Calculated properties

r²SCAN gives a (010) slab of BiInO$_{3}$ (bismuth indate) (space group Pna2$_{1}$) (11.3 Å slab) an ionization potential of 5.82 eV.
PBEsol predicts that a (100) slab of Sc$_{5}$Si$_{2}$Te$_{2}$ (space group Cmce) (14.2 Å slab) has a surface energy of 0.54 J/m².
r²SCAN predicts that scandium rhodium cobalt germanide (Sc$_{3}$RhCo$_{2}$Ge$_{3}$) (space group Amm2) has an energy of formation of -0.79 eV per atom.
SevenNet-l3i5 (machine-learned potential) predicts that a neutral missing Hf atom (site 1 of 3) in hafnium tantalum aluminum carbide (Hf$_{3}$TaAl$_{2}$C$_{2}$) (space group P3m1) (relative to the pure elements, supercell of 32 atoms) has a defect formation energy of 3.90 eV.
TASK predicts that SrTiVO5 (space group C2/c) has a density of states within about 0.4 eV of the Fermi level of 0.206 states/eV per atom, a spin polarisation near the Fermi level of 98.28 % and a largest spin moment on one atom of 0.950 μB.
rev-vdW-DF2 predicts that InRhBr6 (space group C2) has an energy of formation of -0.88 eV per atom.
PBEsol predicts that a (110) slab of scandium nickel antimonide (ScNi$_{2}$Sb) (space group Fm$\bar{3}$m) (4.4 Å slab) has a work function of 3.70 eV.
r²SCAN gives a (010) slab of Ru-Co-Ni-Al compound RuCo$_{2}$Ni$_{2}$Al$_{5}$ (space group Amm2) (4.0 Å slab) (remark: doubtful: it includes the strain energy of another functional's geometry) a surface energy of 2.20 J/m².
HSE06 gives Si on the Ge site in Cu$_{2}$GeO$_{3}$ (space group Cc) (dopant: Si, 16.7%) a lattice constant a of 5.709 Å, a lattice constant b of 10.54 Å, a lattice constant c of 5.354 Å, a mean distance from the doped site to its 4 nearest neighbours of 1.641 Å and a change in volume per atom of -1.326 %.
PBEsol predicts that TeSe$_{2}$O$_{6}$ (space group P2$_{1}$/c) has an onset of strong absorption (10 per μm) of 2.423 eV, a reflectance at 589 nm of 24.09 %, a refractive index at 589 nm of 2.920, an extinction coefficient at 589 nm of 0.149, a refractive index at 193 nm of 1.748 and an extinction coefficient at 193 nm of 1.378.
r²SCAN predicts that Ge on the Sb site in platinum copper antimonide (Pt$_{6}$CuSb) (space group Fm$\bar{3}$m) (substitution level 1/4) has a substitution energy of -0.33 eV.
SOGGA gives a neutral Nb vacancy (site 2 of 4) in Nb15In (space group Pm-3m) (32-atom cell) a density of states within about 0.4 eV of the Fermi level of 1.118 states/eV per atom.
HSE06 gives Tl substituting for Hg in MgHgZnSe3 (space group P3m1) (1 in 4) (remark: doubtful) a computed widest gap near the Fermi level of 0.538 eV, a net spin moment of the cell of 0.500 μB and a largest spin moment on one atom of 0.115 μB.
HSE06 gives a neutral O interstitial in potassium titanium tantalum oxide (K$_{3}$TiTa$_{2}$O$_{9}$) (space group P$\bar{3}$m1) (supercell of 30 atoms) a density of states within about 0.4 eV of the Fermi level of 0.168 states/eV per atom.
TM predicts that a (110) film of La2AsSb (about 9 Å thick ({100} on the underlying cubic axes), with Lu for the outermost La) has a computed band gap of 0.00 eV.
MS-PBEl predicts that the (11-20) surface of LiRuO3 (space group R3c) (5.0 Å film) has a work function of 5.31 eV.
HSE06 predicts that the Ba-Mg-Ag-Zn compound BaMg$_{2}$AgZn (space group I4mm) (remark: doubtful: it includes the strain energy of another functional's geometry) has an energy of formation of -0.17 eV per atom.
r²SCAN predicts that a (101) film of Ti3TaMn2 (about 11 Å thick (on the ordered crystal's own axes), with Cr for the outermost Mn) has a density of states within about 0.2 eV of the Fermi level of 0.759 states/eV per atom, a spin polarisation near the Fermi level of -6.73 % and a largest spin moment on one atom of 3.735 μB.
HSE12s predicts that a (010) slab of Hf$_{2}$ZrCoCu$_{2}$Al$_{3}$ (space group Amm2) (22.3 Å slab) (remark: doubtful: it includes the strain energy of another functional's geometry) has a surface energy of 2.01 J/m².
PBEsol predicts that barium strontium magnesium arsenide (BaSrMgAs$_{2}$) (space group Cmc2$_{1}$) has a volume of 29.6 Å³ per atom.
PBEsol predicts that the (10-10) surface of Mg3IrGa3Ge2 (space group P-62m) (5.9 Å film) has a computed band gap of 0.00 eV.
LDA gives a neutral F vacancy (site 6 of 6) in Ag3SbF12 (space group P-1) (32-atom cell) a computed gap between filled and empty levels of 0.000 eV.
PBEsol gives a (100) slab of barium vanadium nickel phosphide (BaVNiP$_{2}$) (space group I$\bar{4}$m2) (5.8 Å slab) a density of states within about 0.2 eV of the Fermi level of 0.609 states/eV per atom, a spin polarisation near the Fermi level of 27.60 % and a largest spin moment on one atom of 1.529 μB.
PBEsol gives Mg on the Ta site in barium lanthanum tantalum oxide (Ba$_{2}$LaTaO$_{6}$) (space group R$\bar{3}$) (substitution level 1/4) a net spin moment of the cell of 3 μB and a largest spin moment on one atom of 0.372 μB.
r²SCAN+rVV10 gives zirconium nickel indium antimonide (Zr$_{2}$Ni$_{2}$InSb) (space group I$\bar{4}$2d) (remark: doubtful) a hole mass (harmonic mean over directions) of 0.757 m_e.
r²SCAN gives zirconium nickel silicide (ZrNiSi) (space group P6$_{3}$mc) (remark: doubtful: it includes the strain energy of another functional's geometry) an energy of formation of -0.90 eV per atom.
r²SCAN predicts that Ga on the Sn site (next to 3 S and 3 Te) in Pb$_{4}$Sn$_{2}$S$_{3}$Te$_{3}$ (space group P3m1) (substitution level 1/6) has a lattice constant a of 4.355 Å, a lattice constant c of 21.63 Å, a mean distance from the doped site to its 6 nearest neighbours of 3.107 Å and a change in volume per atom of -0.643 %.
HISS predicts that a (11-20) film of Pt2ZnGe2 (about 9 Å thick (on the ordered crystal's own axes), with Ni for the outermost Pt) has a density of states within about 0.2 eV of the Fermi level of 0.240 states/eV per atom.
HSE06 gives Ag substituting for Pd (12-fold site) in Pd5InGe (space group P4/mmm) (1 in 20) a density of states within about 0.4 eV of the Fermi level of 0.202 states/eV per atom.
PBEsol gives a neutral Sc-on-Pd antisite defect (site 3 of 5) in Sc-V-Pd compound ScVPd$_{14}$ (space group P4/mmm) (supercell of 32 atoms) a density of states within about 0.4 eV of the Fermi level of 1.002 states/eV per atom, a spin polarisation near the Fermi level of 4.77 %, a net spin moment of the cell of 1.092 μB and a largest spin moment on one atom of 0.493 μB.
PBEsol+D3 gives a neutral Al-on-Se antisite (site 3 of 8) in InGa2AlSe4 (space group P3m1) (48-atom cell) (remark: doubtful: the moment doesn't fit the electron count, so bands are partly filled on this k-mesh) a net spin moment of the cell of 0.750 μB and a largest spin moment on one atom of 0.202 μB.
r²SCAN predicts that a (0001) slab of Ti-In compound Ti$_{4}$In$_{3}$ (space group P6$_{3}$/m) (11.8 Å slab) has a work function of 4.32 eV.